When CdS4Se2Zn5 (space group P3m1) (at 0.5 GPa) is calculated with r2SCAN, the unit-cell edge length a is 3.914 Å, the cell length c is 19.32 Å, the mass density is 4.699 g/cm^3, the avg. NN distance r_NN is 2.357 Å, the shortest Se nearest-neighbour distance is 2.424 Å and the longest Se bond length in the first coordination shell is 2.627 Å. When Rb2KTcO4 (space group I-4) (at 7.5 GPa) is calculated with r2SCAN, the unit-cell edge length a is 6.261 Å, the cell length c is 6.928 Å, the mass density is 4.548 g/cm^3, the avg. NN distance r_NN is 2.112 Å, the shortest Rb nearest-neighbour distance is 2.640 Å and the longest Rb bond length in the first coordination shell is 2.759 Å. When CaIO6Rh (space group P312) is calculated with r2SCAN, the unit-cell edge length a is 5.178 Å, the cell length c is 5.003 Å, the mass density is 5.231 g/cm^3 and the avg. NN distance r_NN is 1.973 Å. When Al3As2InN2 (space group P3m1) is calculated with r2SCAN, the unit-cell edge length a is 3.662 Å, the cell length c is 12.07 Å, the mass density is 4.424 g/cm^3, the avg. NN distance r_NN is 2.163 Å, the shortest N nearest-neighbour distance is 1.878 Å and the longest N bond length in the first coordination shell is 2.180 Å. When AsBaF (space group Cmcm) (-2% biaxial strain in the (001) plane) is calculated with r2SCAN, the unit-cell edge length a is 4.422 Å, the lattice parameter b is 14.45 Å, the cell length c is 4.366 Å, the mass density is 5.505 g/cm^3, the avg. NN distance r_NN is 2.579 Å and the shortest F nearest-neighbour distance is 2.618 Å. We ran r2SCAN on AgAu3Zn4 (space group R-3m) and found that its unit-cell edge length a is 4.449 Å, its cell length c is 21.82 Å, its mass density is 12.79 g/cm^3, its avg. NN distance r_NN is 2.695 Å, its shortest Zn nearest-neighbour distance is 2.680 Å and its longest Zn bond length in the first coordination shell is 3.147 Å. We ran r2SCAN on AsIn6NP4 (space group P3m1) (at 1 GPa) and found that its unit-cell edge length a is 4.078 Å, its cell length c is 20.07 Å, its mass density is 5.180 g/cm^3, its avg. NN distance r_NN is 2.458 Å, its shortest In nearest-neighbour distance is 2.168 Å and its longest In bond length in the first coordination shell is 2.627 Å. We ran r²SCAN+D3(BJ) on As2GeSnTe4Ti4 (space group I-42m) (at 4.5 GPa) and found that its unit-cell edge length a is 5.384 Å, its cell length c is 15.92 Å, its mass density is 7.504 g/cm^3, its avg. NN distance r_NN is 2.748 Å, its shortest Ti nearest-neighbour distance is 2.698 Å and its longest Ti bond length in the first coordination shell is 2.985 Å.